Computed values

amorphous Si52Ba30B18 oxide by r²SCAN+rVV10 (remark: a learned potential made the glass) => mean bond length 2.140 Å, formation energy -3.034 eV/atom